First-principles data

Formula  Symmetry  Case  Method  Remark  Result
cobalt metal  #194  decohesion at a (0001) layer of interstitial hydrogen atoms, 4.78 H per nm² or 1 per 4 primitive cells of the plane, neutral cell, cut between atomic planes 1.98 Å apart, with H on the relaxed surface after cleaving  GGA-PBEsol  -  H Bader charge -0.28 e; d_min(H-Co) 1.721 Å; height of hydrogen relative to the outermost substrate atom 0.96 Å; local magnetic moment on H 0.02 Bohr magnetons
F-terminated wurtzite ZnO(10-10) with 11.9 F/nm²  -  ligand transfer F* + SiCl(CH3)3 → Cl* + SiF(CH3)3, which hands Cl to a top Zn atom (originally bonded to 4 F and 1 O), 1.34 nm² cell  HSE06-D3(BJ)//r²SCAN+rVV10  r2SCAN+rVV10 missed its lab check on barriers; the surface is metastable, as it has a lower form  activation energy from the adsorbed state 0.71 eV; transition state energy with respect to the separated reactants 0.05 eV; energy barrier of the back reaction from the adsorbed products 1.12 eV; overall activation energy with desorption included, taken as the largest climb from any state to a later one 0.71 eV
*CH2C + *O → *CHC + *OH on Rh(111)  -  -  r²SCAN+rVV10//rev-vdW-DF2  the same calculation in rev-vdW-DF2 missed its lab check; the slab's lower magnetic state isn't used  activation barrier with respect to the separately adsorbed reactants 1.64 eV
CuAu-I ordered InGaAs2  P-4m2  Na migration by the interstitial mechanism, an ordered alloy, path: the lowest for long-range travel within one plane, charge +1  GGA-PBEsol  a rival form or path lies close; not checked against measurements  lowest principal value of the elastic dipole difference, saddle point minus orientation-averaged ground state (positive = expansive) -3.0 eV; middle principal value of the elastic dipole difference between the transition state and the orientational average of the ground state, positive for expansion 3.0 eV; largest principal value of the saddle-point elastic dipole tensor relative to the orientationally averaged ground-state dipole tensor (positive for lattice expansion) 3.7 eV
amorphous ZrO2 film on amorphous Al2O3  -  Zr atom (bonded to 5 O at 1.99 to 2.32 Å; 2.3 Å from the defect's centre; 2.0 Å into the amorphous ZrO2 from the interface) at an O vacancy (charge +2; 3.1 Å into the amorphous ZrO2 from the interface) in a stack  PBEsol ΔSCF on HSE06 geometries  atoms' shifts narrowly missed their lab check; one small model of the interface; includes a wider rearrangement of the stack  E_B(Zr 3d, with defect) − E_B(Zr 3d, same atom without defect) 0.66 eV; Zr 3d core-level shift in the initial-state approximation, with respect to the same atom in the absence of the defect 0.70 eV; Zr 3d chemical shift due to final-state effects, relative to the same atom in the defect-free system -0.04 eV
the aqueous conversion of [Cu(C2H6O7P2)(H2O)3] (square pyramidal, doublet, ligand bound by 2 phosphoryl O, protonated at alcohol O and phosphoryl O ×2) to [Cu(C2H6O7P2)(H2O)4] (square pyramidal, doublet, ligand bound by 1 phosphoryl O, protonated at alcohol O and phosphoryl O ×2)  -  balanced by liquid water; ligand, in any protonation state: 1-hydroxyethane-1,1-diphosphonate  r²SCAN-D4/SMD//B3LYP-D4 with no outer waters  not checked against measurements  ΔG° at 25 °C 8.0 kJ mol⁻¹
Pd2Al3  #164  point defect Cl_i  r²SCAN  not checked against measurements; a host atom left its site as it relaxed  relative formation energy of Cl (most stable site = 0) under extreme Pd-rich conditions, at which a native defect forms at no energy cost 0.00 eV; relative formation energy of Cl (most stable site = 0) under extreme Al-rich conditions, at which a native defect forms at no energy cost 0.96 eV; formation energy relative to the most stable Cl site, at the midpoint of the chemical potential range 0.43 eV
amorphous 2:1:3 indium-gallium-zinc oxide  -  O atom (bonded to 2 In and 1 Ga; 3.31 Å from the defect) at interstitial H (charge -1; as a hydroxyl; nearest metals Zn at 2.4 Å, Zn at 2.5 Å, In at 2.6 Å, In at 2.6 Å and In at 2.7 Å)  LAK on r²SCAN geometries  such values missed their lab check; a learned potential made the glass; metals trap two of the electrons, and in HSE06 such forms are almost never as stable as charge +1; includes a lasting rearrangement of the glass  ¹⁷O quadrupolar coupling constant C_Q 4.33 MHz
perovskite CaZrO3  -  (001) film at 0% biaxial strain, space group Pnma, pseudocubic axes a ≤ b, single domain at 0 K and fixed strain  r²SCAN+rVV10 with PBEsol's Born charges and ε∞  not checked against measurements  static relative permittivity ε_r (lowest principal value) 28.7; principal static dielectric constant ε_2 (ε_1 ≤ ε_2 ≤ ε_3) 29.4; highest principal value of the static permittivity tensor 50.5
4H-carborundum  -  point defect Au_Si, 4H polytype, hexagonal (h) Si site, neutral, 3 unpaired electrons, 1e20 defects/cm³  HSE06 (partly with r²SCAN force constants) + T-matrix and Boltzmann transport  the same calculation in r2SCAN missed its lab check; leaves out scattering by the defect's spin or reorientation; from a small supercell, whose images affect the defect strongly  mean phonon-defect scattering rate τ⁻¹ at a frequency of 2 THz 9.7 ns⁻¹; mean phonon-defect scattering rate τ⁻¹ at a frequency of 3 THz 1200 ns⁻¹; mean phonon-defect scattering rate τ⁻¹ at a frequency of 4 THz 83 ns⁻¹; mean phonon-defect scattering rate τ⁻¹ at a frequency of 6 THz 41 ns⁻¹; mean phonon-defect scattering rate τ⁻¹ at a frequency of 8 THz 65 ns⁻¹; mean phonon-defect scattering rate τ⁻¹ at a frequency of 12 THz 99 ns⁻¹
the aqueous equilibrium [MoO2(O2)(H2O)2] + H2O2 ⇌ [MoO(O2)2(H2O)2] + H2O  -  ligand, in any protonation state: peroxide  PBE0-D3(BJ)/SMD//B3LYP-D4 with no outer waters  not checked against measurements, and ωB97M-V/SMD's mean absolute error on binding constants is 8.1 log units  logarithmic equilibrium constant log K at 25 °C 5.6
low-density a-InGaZnO4 (ρ = 5.24 g/cm³)  -  Ga atom (bonded to 4 O; 3.75 Å from the defect) at interstitial H (charge -1; as H on metal; nearest metals In at 1.9 Å, In at 2.1 Å, Ga at 3.1 Å, Ga at 3.1 Å and Zn at 3.4 Å)  LAK on r²SCAN geometries  such values missed their lab check; a learned potential made the glass; usually not the lowest form at this charge  C_Q (e²qQ/h) of ⁷¹Ga -8.9 MHz